First-principles data

We ran PBEsol on HSE06 bands + SOC on LiZrRuAs (F4̄3m) and found that its electron mobility at 300 K (mean over directions) is 134.3 cm²/(V s) and its hole mobility at 300 K (mean over directions) is 95.76 cm²/(V s).
We ran PBEsol on HSE06 bands + SOC on rocksaline MgMoN₂ (+3% biaxial strain in the (0001) plane) and found that its electron mobility at 300 K (mean over directions) is 160.9 cm²/(V s), its electron mobility at 300 K (in the strained plane, on average) is 241.2 cm²/(V s), its electron mobility at 300 K (normal to the strained plane) is 0.161 cm²/(V s), its hole mobility at 300 K (mean over directions) is 447.8 cm²/(V s), its hole mobility at 300 K (in the strained plane, on average) is 590.0 cm²/(V s) and its hole mobility at 300 K (normal to the strained plane) is 163.5 cm²/(V s).
We ran PBEsol on HSE06 bands + SOC on MgZnSeTe (R3m) (+0.8% biaxial strain in the (0001) plane) and found that its electron mobility at 300 K (mean over directions) is 564.2 cm²/(V s), its electron mobility at 300 K (in the strained plane, on average) is 574.9 cm²/(V s), its electron mobility at 300 K (normal to the strained plane) is 542.8 cm²/(V s), its hole mobility at 300 K (mean over directions) is 103.1 cm²/(V s), its hole mobility at 300 K (in the strained plane, on average) is 148.2 cm²/(V s) and its hole mobility at 300 K (normal to the strained plane) is 12.84 cm²/(V s).
When gallium(III) sulfide (Imm2) (+0.5% biaxial strain in the (001) plane) is calculated with PBEsol on HSE06 bands + SOC, the electron mobility at 300 K (mean over directions) is 222.2 cm²/(V s), the electron mobility at 300 K (in the strained plane, on average) is 217.5 cm²/(V s), the electron mobility at 300 K (normal to the strained plane) is 231.5 cm²/(V s), the hole mobility at 300 K (mean over directions) is 12.33 cm²/(V s), the hole mobility at 300 K (in the strained plane, on average) is 15.06 cm²/(V s) and the hole mobility at 300 K (normal to the strained plane) is 6.865 cm²/(V s). Experiment gives Ga2S3 (β, P63mc) an electron mobility of 30 cm²/(V s) (300 K, n-type).
When ZrPdSn (F-43m) (+2% biaxial strain in the (111) plane) is calculated with PBEsol on HSE06 bands + SOC, the electron mobility at 300 K (mean over directions) is 205.8 cm²/(V s), the electron mobility at 300 K (in the strained plane, on average) is 212.9 cm²/(V s), the electron mobility at 300 K (normal to the strained plane) is 191.4 cm²/(V s), the hole mobility at 300 K (mean over directions) is 204.7 cm²/(V s), the hole mobility at 300 K (in the strained plane, on average) is 119.8 cm²/(V s) and the hole mobility at 300 K (normal to the strained plane) is 374.6 cm²/(V s).
When YRhTe (F4̄3m) (-0.8% biaxial strain in the (111) plane) is calculated with PBEsol on HSE06 bands + SOC, the electron mobility at 300 K (mean over directions) is 542.1 cm²/(V s), the electron mobility at 300 K (in the strained plane, on average) is 447.1 cm²/(V s), the electron mobility at 300 K (normal to the strained plane) is 732.1 cm²/(V s), the hole mobility at 300 K (mean over directions) is 913.4 cm²/(V s), the hole mobility at 300 K (in the strained plane, on average) is 1055 cm²/(V s) and the hole mobility at 300 K (normal to the strained plane) is 631.1 cm²/(V s).
When Ba₂AuP (R3̄m) is calculated with PBEsol on HSE06 bands + SOC, the electron mobility at 300 K (mean over directions) is 133.7 cm²/(V s), the electron mobility at 300 K (in the basal plane) is 127.0 cm²/(V s) and the electron mobility at 300 K (along c) is 147.1 cm²/(V s).
When Ga2AlN3 (Imm2) (+2% biaxial strain in the (001) plane) is calculated with PBEsol on HSE06 bands + SOC, the electron mobility at 300 K (mean over directions) is 1271 cm²/(V s), the electron mobility at 300 K (in the strained plane, on average) is 1277 cm²/(V s), the electron mobility at 300 K (normal to the strained plane) is 1259 cm²/(V s), the hole mobility at 300 K (mean over directions) is 78.23 cm²/(V s), the hole mobility at 300 K (in the strained plane, on average) is 70.08 cm²/(V s) and the hole mobility at 300 K (normal to the strained plane) is 94.51 cm²/(V s).
We ran PBEsol on HSE06 bands + SOC on AlBN₂ (P3m1) (at 4 GPa) and found that its electron mobility at 300 K (mean over directions) is 150.5 cm²/(V s), its electron mobility at 300 K (in the basal plane) is 107.7 cm²/(V s) and its electron mobility at 300 K (along c) is 236.0 cm²/(V s).
When RbBaP (F4̄3m) is calculated with PBEsol on HSE06 bands + SOC, the electron mobility at 300 K (mean over directions) is 131.1 cm²/(V s).
We ran PBEsol on HSE06 bands + SOC on strontium metasilicate (Pm3̄m) (+1.5% uniaxial strain along [110]) and found that its electron mobility at 300 K (mean over directions) is 333.3 cm²/(V s), its electron mobility at 300 K (along the stress) is 344.3 cm²/(V s) and its electron mobility at 300 K (across the stress, on average) is 327.8 cm²/(V s).
When zinc-blende AlP (F-43m) (-0.5% biaxial strain in the (110) plane) is calculated with PBEsol on HSE06 bands + SOC, the electron mobility at 300 K (mean over directions) is 558.8 cm²/(V s), the electron mobility at 300 K (in the strained plane, on average) is 505.3 cm²/(V s), the electron mobility at 300 K (normal to the strained plane) is 665.7 cm²/(V s), the hole mobility at 300 K (mean over directions) is 121.8 cm²/(V s), the hole mobility at 300 K (in the strained plane, on average) is 155.3 cm²/(V s) and the hole mobility at 300 K (normal to the strained plane) is 54.70 cm²/(V s). In experiments on unstrained AlP (zincblende, F-43m), the electron mobility is 80 cm²/(V s) (300 K, intrinsic).